Task: estimate the r2SCAN meta-GGA result for Ir5MnNb2 (Amm2, orthorhombic).
Answer: resistivity–mean free path product along the worst axis 43.4 ×10⁻¹⁶ Ω m²

Task: estimate the r2SCAN meta-GGA result for AuPt6Fe2 (C2/m, monoclinic).
Answer: resistivity–mean free path product along the worst axis 17.1 ×10⁻¹⁶ Ω m² and spin polarization P of the electric current 51 %

Q: What does r2SCAN meta-GGA give for Ba6Cu2Sn7 (C2/m)?
A: The resistivity–mean free path product along the worst axis is 103 ×10⁻¹⁶ Ω m².

Q: What does r2SCAN meta-GGA give for PdIrRh4 (P4/mmm, tetragonal)?
A: The resistivity–mean free path product along the worst axis is 5.20 ×10⁻¹⁶ Ω m².

Task: estimate the r2SCAN meta-GGA result for ZnCu5Pt2 (Pbam, orthorhombic).
Answer: resistivity–mean free path product along the worst axis 14.5 ×10⁻¹⁶ Ω m²

Task: estimate the r2SCAN meta-GGA result for Al4AuPd3La2 (P-4m2, tetragonal).
Answer: resistivity–mean free path product along the worst axis 26.9 ×10⁻¹⁶ Ω m²

Q: What does r2SCAN meta-GGA give for Sn4IrNi3Sc2 (P-4m2, tetragonal)?
A: The resistivity–mean free path product along the worst axis is 16.3 ×10⁻¹⁶ Ω m² and the spin polarization P of the electric current is -2 %.

Task: estimate the r2SCAN meta-GGA result for GaIn3Pt4Sr2 (P-4m2, tetragonal).
Answer: resistivity–mean free path product along the worst axis 36.0 ×10⁻¹⁶ Ω m²

Q: What does r²SCAN+U give for NiBiAc2O6 (C2/m, monoclinic)?
A: The resistivity–mean free path product along the worst axis is 128 ×10⁻¹⁶ Ω m² and the spin polarization P of the electric current is 39 %.

Q: What does r2SCAN meta-GGA give for Pt6Y2Ge (P-3m1, trigonal)?
A: The resistivity–mean free path product along the worst axis is 23.5 ×10⁻¹⁶ Ω m².

Task: estimate the r2SCAN meta-GGA result for PtPd2Ti2 (Cmcm, orthorhombic).
Answer: resistivity–mean free path product along the worst axis 29.7 ×10⁻¹⁶ Ω m²

Q: What does r2SCAN meta-GGA give for CrMo5Ta6 (Immm, orthorhombic)?
A: The resistivity–mean free path product along the worst axis is 14.2 ×10⁻¹⁶ Ω m².